Calculated properties

r²SCAN-D4//ωB97X-D3(BJ) gives the gas-phase dissociative electron attachment e⁻ + HfH(NMe2)3 → Hf(NMe2)3⁻ + H (remark: not checked against measurements) a thermochemical onset at 0 K of 3.35 eV.

B2GP-PLYP-D3(BJ)//ωB97X-D3(BJ) predicts that the gas-phase dissociative ionization e⁻ + ZnCl(StBu) → Zn(StBu) + Cl⁺ + 2 e⁻ (remark: not checked against measurements) has a thermochemical onset at 0 K of 17.33 eV.

B2GP-PLYP-D3(BJ)//ωB97X-D3(BJ) predicts that the gas-phase ion-pair formation e⁻ + nBuOH → CH3CH2CH2CHOH⁺ + H⁻ + e⁻ (parent molecule: 1-butanol) (remark: not checked against measurements) has a thermochemical onset at 0 K of 9.85 eV.

B2GP-PLYP-D3(BJ)//ωB97X-D3(BJ) predicts that the gas-phase dissociative ionization e⁻ + GaMe3(PMe3) → GaMe2(PMe3)⁺ + CH3 + 2 e⁻ (remark: not checked against measurements) has a thermochemical onset at 0 K of 7.80 eV.

B2GP-PLYP-D3(BJ)//ωB97X-D3(BJ) gives RhBr2⁺ formation from gas-phase RhBr3 (e⁻ + RhBr3 → RhBr2⁺ + Br + 2e⁻) (remark: not checked against measurements; a ground state's spin is unsure; spin-contaminated) a thermochemical onset at 0 K of 11.64 eV.

CCSD(T)//ωB97X-D3(BJ) predicts that the dissociation of an isolated GeClBr molecule into GeCl and Br⁻ upon capture of a free electron (remark: not checked against measurements) has a thermochemical onset at 0 K of 0.15 eV.

CCSD(T)//ωB97X-D3(BJ) gives the gas-phase EI fragmentation pathway SBr2 + e⁻ → SBr + Br⁺ + 2e⁻ (remark: not checked against measurements) a thermochemical onset at 0 K of 13.68 eV.

ωB97M-V//ωB97X-D3(BJ) gives the gas-phase dissociative ionization e⁻ + Zr(OtBu) → Zr + OtBu⁺ (rearranged) + 2 e⁻ (remark: not checked against measurements; an atom's spin-orbit lowering may be too small) a thermochemical onset at 0 K of 10.71 eV.

ωB97M-V//ωB97X-D3(BJ) predicts that the gas-phase dissociative ionization e⁻ + PHMe → PH + CH3⁺ + 2 e⁻ (remark: not checked against measurements) has a thermochemical onset at 0 K of 12.66 eV.

r²SCAN-D4//ωB97X-D3(BJ) predicts that the dissociation of an isolated TiCl3(NSi2H6) molecule into TiCl2(NSi2H6) and Cl⁻ upon capture of a free electron (remark: not checked against measurements) has a thermochemical onset at 0 K of 0.76 eV.

r²SCAN-D4//ωB97X-D3(BJ) predicts that the gas-phase dissociative ionization e⁻ + Si(OH)(OtBu)2 → Si(OtBu)2 + OH⁺ + 2 e⁻ (remark: not checked against measurements) has a thermochemical onset at 0 K of 16.63 eV.

ωB97M-V//ωB97X-D3(BJ) gives the dipolar dissociation (DD) channel e⁻ + POF3 → O⁻ + [PF3]⁺ + e⁻ (gas phase) (remark: not checked against measurements) a thermochemical onset at 0 K of 15.37 eV.

B2GP-PLYP-D3(BJ)//ωB97X-D3(BJ) gives the gas-phase EI fragmentation pathway WS3 + e⁻ → WS2 + S⁺ + 2e⁻ (remark: not checked against measurements; a ground state's spin is unsure) a thermochemical onset at 0 K of 15.41 eV.

r²SCAN-D4//ωB97X-D3(BJ) predicts that the gas-phase DEA reaction TaOF + e⁻ → TaF⁻ + O (remark: not checked against measurements) has a thermochemical onset at 0 K of 7.50 eV.

PBE0-D3(BJ)//ωB97X-D3(BJ) predicts that the dissociation of an isolated IrF3Cl molecule into IrF3 and Cl⁻ upon capture of a free electron (remark: not checked against measurements) has a thermochemical onset at 0 K of -0.51 eV.

CCSD(T)//ωB97X-D3(BJ) predicts that the gas-phase electron-impact dissociative ionization CHF2CF2CH2F + e⁻ → CHF2⁺ + CH2FCF2 + 2e⁻ (parent molecule: 1,1,2,2,3-pentafluoropropane) has a thermochemical onset at 0 K of 12.69 eV.

B2GP-PLYP-D3(BJ)//ωB97X-D3(BJ) predicts that the gas-phase dissociative electron attachment e⁻ + C2F5Cl → CF2ClCF2⁻ (as loosely held pieces) + F (parent molecule: chloropentafluoroethane) (remark: not checked against measurements) has a thermochemical onset at 0 K of 2.75 eV.

ωB97M-V//ωB97X-D3(BJ) predicts that the dipolar dissociation (DD) channel e⁻ + IrH2F → F⁻ + [IrH2]⁺ + e⁻ (gas phase) (remark: not checked against measurements) has a thermochemical onset at 0 K of 9.47 eV.

B2GP-PLYP-D3(BJ)//ωB97X-D3(BJ) predicts that the gas-phase ion-pair formation e⁻ + SnMe3(GeH3) → SnMe2(GeH3)⁺ + CH3⁻ + e⁻ (remark: not checked against measurements) has a thermochemical onset at 0 K of 9.28 eV.

B2GP-PLYP-D3(BJ)//ωB97X-D3(BJ) gives the gas-phase dissociative electron attachment e⁻ + MoH2 → MoH + H⁻ (remark: not checked against measurements) a thermochemical onset at 0 K of 1.84 eV.

B2GP-PLYP-D3(BJ)//ωB97X-D3(BJ) predicts that the gas-phase dissociative electron attachment e⁻ + HfMeF3 → HfF3⁻ + CH3 (remark: not checked against measurements) has a thermochemical onset at 0 K of 2.18 eV.

CCSD(T)//ωB97X-D3(BJ) gives dissociative electron attachment to gas-phase AlH3(C2H4) producing AlH3⁻ and C2H4 (remark: not checked against measurements) a thermochemical onset at 0 K of 0.02 eV.

ωB97M-V//ωB97X-D3(BJ) gives the gas-phase ion-pair formation e⁻ + Zr(NMe2)(OH) → Zr(NMe2)⁺ (rearranged) + OH⁻ + e⁻ (remark: not checked against measurements; a ground state's spin is unsure; spin-contaminated) a thermochemical onset at 0 K of 9.47 eV.

PBE0-D3(BJ)//ωB97X-D3(BJ) predicts that the gas-phase ion-pair formation e⁻ + Sn(NEtMe)3 → Sn(NEtMe)2⁻ + NEtMe⁺ (rearranged) + e⁻ (remark: not checked against measurements) has a thermochemical onset at 0 K of 5.54 eV.